Calculated properties

Bi<sub>2</sub>Te<sub>2</sub>Se [R-3m] by AMSET without the carriers' screening of phonons (r2SCAN's bands fitted to HSE06's, with spin-orbit coupling) → AMSET-predicted Seebeck coefficient α at 600 K for 10¹⁹ cm⁻³ electron doping -313 uV/K, Fröhlich scattering rate for electrons in the pristine material at 600 K 88.6 per ps, fraction of electron scattering due to polar phonons in the pure crystal at 600 K 77 %, AMSET n-type conductivity at 600 K for n = 10¹⁹ cm⁻³ 110 S/cm
zincblende cadmium(II) telluride [F-43m], temperature: 600, bands: hse06, carriers: electrons, doping: 19 by AMSET without the carriers' screening of phonons (r2SCAN's bands fitted to HSE06's, with spin-orbit coupling) → AMSET-predicted Seebeck coefficient α at 600 K for 10¹⁹ cm⁻³ electron doping -127 uV/K, maximum n-type power factor at 600 K (AMSET) 4.4 μW/(cm K²), AMSET power factor at 600 K and optimal electron doping along the most favourable axis 4.4 μW/(cm K²), AMSET n-type PF_best/PF_worst at 600 K and the optimal doping for the best axis 1.0, maximum n-type thermoelectric figure of merit at 600 K for an assumed κ<sub>L</sub> 0.22
SnMgCu<sub>2</sub>Te<sub>4</sub> [I-42m] by AMSET without the carriers' screening of phonons (r2SCAN's bands fitted to HSE06's, with spin-orbit coupling) → AMSET-predicted Seebeck coefficient α at 600 K for 10¹⁹ cm⁻³ electron doping -300 uV/K, Fröhlich scattering rate for electrons in the pristine material at 600 K 27.1 per ps, fraction of electron scattering due to polar phonons in the pure crystal at 600 K 83 %, AMSET n-type conductivity at 600 K for n = 10¹⁹ cm⁻³ 175 S/cm
Ga<sub>2</sub>BiS<sub>4</sub> [P4/nnc], temperature: 600, bands: hse06, carriers: electrons, doping: 19 by AMSET without the carriers' screening of phonons (r2SCAN's bands fitted to HSE06's, without spin-orbit coupling) → AMSET-predicted Seebeck coefficient α at 600 K for 10¹⁹ cm⁻³ electron doping -582 uV/K, maximum n-type power factor at 600 K (AMSET) 4.6 μW/(cm K²), AMSET power factor at 600 K and optimal electron doping along the most favourable axis 6.8 μW/(cm K²), AMSET n-type PF_best/PF_worst at 600 K and the optimal doping for the best axis 1.9, maximum n-type thermoelectric figure of merit at 600 K for an assumed κ<sub>L</sub> 0.25
HfH<sub>2</sub>S [P-3m1], temperature: 600, bands: hse06, carriers: electrons, doping: 19 by AMSET without the carriers' screening of phonons (r2SCAN's bands fitted to HSE06's, with spin-orbit coupling) → AMSET-predicted Seebeck coefficient α at 600 K for 10¹⁹ cm⁻³ electron doping -513 uV/K, maximum n-type power factor at 600 K (AMSET) 12.6 μW/(cm K²), AMSET power factor at 600 K and optimal electron doping along the most favourable axis 17.6 μW/(cm K²), AMSET n-type PF_best/PF_worst at 600 K and the optimal doping for the best axis 6.1, maximum n-type thermoelectric figure of merit at 600 K for an assumed κ<sub>L</sub> 0.60
ZnAg<sub>2</sub>GeTe<sub>4</sub> [I-4] by AMSET without the carriers' screening of phonons (r2SCAN's bands fitted to HSE06's, with spin-orbit coupling) → AMSET-predicted Seebeck coefficient α at 600 K for 10¹⁹ cm⁻³ electron doping -241 uV/K, Fröhlich scattering rate for electrons in the pristine material at 600 K 28.0 per ps, fraction of electron scattering due to polar phonons in the pure crystal at 600 K 83 %
Ag2GaBSe4 [I-4] by AMSET without the carriers' screening of phonons (r2SCAN's bands fitted to HSE06's, with spin-orbit coupling) → AMSET-predicted Seebeck coefficient α at 600 K for 10¹⁹ cm⁻³ electron doping -161 uV/K, Fröhlich scattering rate for electrons in the pristine material at 600 K 57.6 per ps, fraction of electron scattering due to polar phonons in the pure crystal at 600 K 88 %, AMSET n-type conductivity at 600 K for n = 10¹⁹ cm⁻³ 200 S/cm
As2Se3 [Pnma] by AMSET without the carriers' screening of phonons (r2SCAN's bands fitted to HSE06's, with spin-orbit coupling) → AMSET-predicted Seebeck coefficient α at 600 K for 10¹⁹ cm⁻³ electron doping -364 uV/K, Fröhlich scattering rate for electrons in the pristine material at 600 K 149.5 per ps
Ga<sub>4</sub>GeSb<sub>2</sub>Te [I-42m], temperature: 600, carriers: electrons, doping: 19 by AMSET, without screening, in r2SCAN with spin-orbit coupling → AMSET-predicted Seebeck coefficient α at 600 K for 10¹⁹ cm⁻³ electron doping -202 uV/K
Cu3TaTe4 [P-43m] by AMSET without the carriers' screening of phonons (r2SCAN's bands fitted to HSE06's, with spin-orbit coupling) → AMSET-predicted Seebeck coefficient α at 600 K for 10¹⁹ cm⁻³ electron doping -515 uV/K, Fröhlich scattering rate for electrons in the pristine material at 600 K 21.0 per ps